First-principles data

ZrN (space group Fm-3m), Ar trapped at a vacancy of N
functional: r²SCAN
remark: not checked against measurements; the small cell strains the interstitial, raising its energy
log₁₀(N_vac/N_host) for a trapped Ar fraction of 0.5 at T = 100 °C: -58.4
log₁₀(N_vac/N_host) for a trapped Ar fraction of 0.5 at T = 400 °C: -32.3
log₁₀(N_vac/N_host) for a trapped Ar fraction of 0.5 at T = 800 °C: -20.1